Computed values

The P_O defect (site 1 of 3) in USeO5 (space group P21/m, no. 11) (1-in-20 replacement) was studied in RS-DDH, where its calculated maximum gap around the Fermi energy equals 2.455 eV, its calculated occupied-unoccupied gap equals 2.455 eV, its total magnetization of the cell equals 1 Bohr magnetons and its maximum atom-resolved spin moment equals 0.358 Bohr magnetons.
cristobalite-type PNO (space group I212121, no. 24) was studied in r2SCAN, where its calculated maximum gap around the Fermi energy equals 5.811 eV and its calculated occupied-unoccupied gap equals 5.811 eV.
Within r2SCAN, NaLuRuH6 (space group F-43m) is found to have a calculated maximum gap around the Fermi energy of 2.993 eV and a calculated occupied-unoccupied gap of 2.993 eV.
ordered Ge0.5625Si0.4375 (space group R3m, no. 160) was studied in HSE06, where its calculated maximum gap around the Fermi energy equals 0.912 eV and its calculated occupied-unoccupied gap equals 0.912 eV.
A neutral Na vacancy in Na6OTe2 (space group P-3m1) (27-atom cell) was studied in DD-r²SCANH, where its calculated maximum gap around the Fermi energy equals 2.276 eV, its calculated occupied-unoccupied gap equals 0.763 eV, its total magnetization of the cell equals 1 Bohr magnetons and its maximum atom-resolved spin moment equals 0.611 Bohr magnetons.
A neutral Li interstitial in Li2BaMnV2O8 (space group P-3) (42-atom cell) was studied in DD-r²SCANH, where its calculated maximum gap around the Fermi energy equals 3.165 eV, its calculated occupied-unoccupied gap equals 3.165 eV, its total magnetization of the cell equals 16 Bohr magnetons and its maximum atom-resolved spin moment equals 4.435 Bohr magnetons.
Within DSH, the Zn_Cd defect in Cu2CdGeS2Te2 (space group C2, no. 5) (1-in-4 replacement) is found to have a calculated maximum gap around the Fermi energy of 1.281 eV and a calculated occupied-unoccupied gap of 1.281 eV.
Within HSE06+D3(BJ), a neutral In vacancy (site 4 of 8) in In8Te2Se3S3 (space group Pm) (32-atom cell) is found to have a calculated maximum gap around the Fermi energy of 1.282 eV and a calculated occupied-unoccupied gap of 0.000 eV.
Within DSH, a neutral O vacancy (next to 2 Al and 2 Ti) in Al4ZrTiO10 (space group Amm2) (48-atom cell) (remark: doubtful) is found to have a calculated maximum gap around the Fermi energy of 3.715 eV.
Within HSE06, the neutral H_i defect in MgZrTa2O8 (space group P2, no. 3) (supercell size: 24 atoms) is found to have a calculated maximum gap around the Fermi energy of 5.407 eV and a calculated occupied-unoccupied gap of 0.000 eV.
The As_S defect (site 3 of 6) in MgCd2Zn3S6 (space group P3m1, no. 156) (1-in-24 replacement) was studied in HSE06, where its calculated maximum gap around the Fermi energy equals 1.125 eV, its calculated occupied-unoccupied gap equals 0.000 eV, its total magnetization of the cell equals 1 Bohr magnetons and its maximum atom-resolved spin moment equals 0.315 Bohr magnetons.
The neutral V_Bi defect in CaBi2O6 (space group P42/mnm, no. 136) (supercell size: 36 atoms) was studied in HISS, where its calculated maximum gap around the Fermi energy equals 1.645 eV, its calculated occupied-unoccupied gap equals 1.645 eV, its total magnetization of the cell equals 5 Bohr magnetons and its maximum atom-resolved spin moment equals 0.907 Bohr magnetons.
In experiments on As2Te3 (C2/m), the band gap is 1.0 eV (monoclinic, 0 K). α-arsenic tritelluride was studied in HSE06, where its calculated maximum gap around the Fermi energy equals 0.765 eV and its calculated occupied-unoccupied gap equals 0.765 eV.
Within LDA, CaBiO2I (space group I4mm, no. 107) is found to have a calculated maximum gap around the Fermi energy of 1.797 eV and a calculated occupied-unoccupied gap of 1.797 eV.
Within PBEsol, the H_O defect in cubic calcium metasilicate perovskite (space group Pm-3m, no. 221) (1-in-24 replacement) (remark: doubtful: the moment doesn't fit the electron count, so bands are partly filled on this k-mesh) is found to have a calculated maximum gap around the Fermi energy of 3.284 eV and a calculated occupied-unoccupied gap of 0.000 eV.
The Cl_Se defect in Zn3Se2Te (space group I-4m2, no. 119) (1-in-10 replacement) was studied in HSE06, where its calculated maximum gap around the Fermi energy equals 1.895 eV and its calculated occupied-unoccupied gap equals 0.000 eV.